Calculated properties

When the reaction SiH3CH3* → CH3* + SiH3* on Si-terminated NiSi2(111) precovered with 5.2 CH3 per nm² (in-plane cell area 1.15 nm²) is calculated with rev-vdW-DF2 (remark: this method missed its lab check on clean surfaces' barriers; it binds differently on the clean surface), the transition-state energy relative to that on the clean surface, both referenced to the gas phase is 0.24 eV.

We ran optB88-vdW//rev-vdW-DF2 on the surface reaction AlH(CH₃)₂(ad) → AlH(CH₃)(ad) + CH₃(ad) on Al-terminated Al₃Ti(110) after deposition of 17.1 Al atoms/nm² (in-plane cell area 1.4 nm²) (remark: the same calculation in rev-vdW-DF2 missed its lab check on clean surfaces' barriers; the barrier may be too high, as the path starts above the reactants' lowest state; the clean surface's value is doubtful) and found that its transition-state energy relative to that on the clean surface, both referenced to the gas phase is 0.66 eV.

When *MoF₅ → *MoF₄ + *F on C₂H₅*-precovered Mo(110), 3.6 C₂H₅* nm⁻² (in-plane cell area 1.12 nm²) is calculated with r2SCAN+rVV10//rev-vdW-DF2 (remark: the same calculation in rev-vdW-DF2 missed its lab check on clean surfaces' barriers; the clean surface's value is doubtful), the transition-state energy relative to that on the clean surface, both referenced to the gas phase is -0.12 eV.

We ran optB88-vdW//rev-vdW-DF2 on the surface reaction HCOOH* → HCO* + OH* on Rh(111) precovered with 1.9 (EtCp)/nm² (in-plane cell area 1.57 nm²) (remark: the same calculation in rev-vdW-DF2 missed its lab check on clean surfaces' barriers; the clean surface's cell may differ in width) and found that its transition-state energy relative to that on the clean surface, both referenced to the gas phase is -0.08 eV.